Calculated properties

short-circuited Pt(001)/wurtzite Al0.67Sc0.33N(0001)/Pt(001) capacitor, 8 cation planes thick, ordered alloy with zigzag chains of the rarer cation, fcc Pt strained to fit the film, abrupt single-domain model, at the interface that the polarization points toward by r2SCAN+rVV10 (remark: not checked against measurements; the electrode is strained by up to 5.8%) → areal density of contacts from the film's N to the electrode's Pt 2.4 per nm², shortest length of contacts from the film's N to the electrode's Pt 2.33 Å, mean length of contacts from the film's N to the electrode's Pt 2.36 Å, areal density of contacts from the film's Al to the electrode's Pt 14.5 per nm², shortest length of contacts from the film's Al to the electrode's Pt 2.52 Å, mean length of contacts from the film's Al to the electrode's Pt 2.68 Å